We ran r²SCAN on 10H-zinc(II) sulfide [#186] and found that its elastic constant (C11) is 130 GPa, its elastic constant (C12) is 60.2 GPa, its elastic constant (C13) is 45.3 GPa, its elastic constant (C33) is 147 GPa and its elastic constant (C44) is 30.8 GPa.
When Zn3WN4 [I-42m] is calculated with r²SCAN, the elastic constant (C11) is 226 GPa, the elastic constant (C12) is 130 GPa, the elastic constant (C13) is 134 GPa, the elastic constant (C33) is 221 GPa, the elastic constant (C44) is 87.8 GPa and the elastic constant (C66) is 90.7 GPa.
When Ag2MgSiS4 [#121] is calculated with r²SCAN, the elastic constant (C11) is 80.2 GPa, the elastic constant (C12) is 57.1 GPa, the elastic constant (C13) is 55.0 GPa, the elastic constant (C33) is 83.1 GPa, the elastic constant (C44) is 21.4 GPa and the elastic constant (C66) is 24.9 GPa.
When dirubidium pentasulfide [#19] is calculated with r2SCAN+rVV10 and r2SCAN, the elastic constant (C44) is 6.7 GPa, the elastic constant (C55) is 7.0 GPa and the elastic constant (C66) is 8.5 GPa.
When KAs [#19] is calculated with r2SCAN+rVV10 and r2SCAN, the elastic constant (C11) is 42.2 GPa, the elastic constant (C12) is 12.3 GPa, the elastic constant (C13) is 13.5 GPa, the elastic constant (C22) is 31.6 GPa, the elastic constant (C23) is 11.2 GPa and the elastic constant (C33) is 35.6 GPa.
When Ba4In6O13 [#45] is calculated with r²SCAN, the elastic constant (C44) is 51.3 GPa, the elastic constant (C55) is 46.2 GPa and the elastic constant (C66) is 54.0 GPa.
We ran r²SCAN on tantalum oxide phosphate [#9] and found that its elastic constant (C46) is -3.4 GPa.
We ran r2SCAN+U and HSE06 on MnIn2TiO6 [#146] and found that its elastic constant (C11) is 292 GPa, its elastic constant (C12) is 154 GPa, its elastic constant (C13) is 107 GPa, its elastic constant (C33) is 220 GPa, its elastic constant (C44) is 57.3 GPa and its elastic constant (C14) is 14.7 GPa.
When trilithium tantalate [#31] is calculated with r²SCAN, the elastic constant (C11) is 123 GPa, the elastic constant (C12) is 49.8 GPa, the elastic constant (C13) is 51.8 GPa, the elastic constant (C22) is 116 GPa, the elastic constant (C23) is 50.2 GPa and the elastic constant (C33) is 63.7 GPa.
We ran r²SCAN on β-NaFeO2-type zinc germanium dinitride and found that its elastic constant (C44) is 93.8 GPa, its elastic constant (C55) is 84.4 GPa and its elastic constant (C66) is 107 GPa.
We ran r2SCAN+rVV10 and r2SCAN on Ga4GeSb2Se [#121] and found that its elastic constant (C11) is 89.5 GPa, its elastic constant (C12) is 42.8 GPa, its elastic constant (C13) is 41.3 GPa, its elastic constant (C33) is 91.0 GPa, its elastic constant (C44) is 43.6 GPa and its elastic constant (C66) is 45.2 GPa.
When ZnInAsSe [R3m] is calculated with r2SCAN+rVV10 and r2SCAN, the elastic constant (C11) is 105 GPa, the elastic constant (C12) is 42.5 GPa, the elastic constant (C13) is 36.6 GPa, the elastic constant (C33) is 113 GPa, the elastic constant (C44) is 23.7 GPa and the elastic constant (C14) is -9.4 GPa.
When Li2Ga2GeS6 [#43] is calculated with r²SCAN, the elastic constant (C44) is 12.4 GPa, the elastic constant (C55) is 22.1 GPa and the elastic constant (C66) is 19.4 GPa.
When Ag4CdSi2S7 [#9] is calculated with r²SCAN, the elastic constant (C44) is 14.0 GPa, the elastic constant (C55) is 18.8 GPa, the elastic constant (C66) is 13.4 GPa, the elastic constant (C15) is 5.3 GPa, the elastic constant (C25) is -2.5 GPa and the elastic constant (C35) is 7.0 GPa.
When MgCo2F6 [#146] is calculated with r2SCAN+U and PBEsol+U, the elastic constant (C11) is 117 GPa, the elastic constant (C12) is 52.9 GPa, the elastic constant (C13) is 48.6 GPa, the elastic constant (C33) is 99.4 GPa, the elastic constant (C44) is 34.5 GPa and the elastic constant (C14) is -4.7 GPa.
We ran r²SCAN on CdSiAsP [#24] and found that its elastic constant (C11) is 114 GPa, its elastic constant (C12) is 53.7 GPa, its elastic constant (C13) is 60.5 GPa, its elastic constant (C22) is 116 GPa, its elastic constant (C23) is 60.8 GPa and its elastic constant (C33) is 98.4 GPa.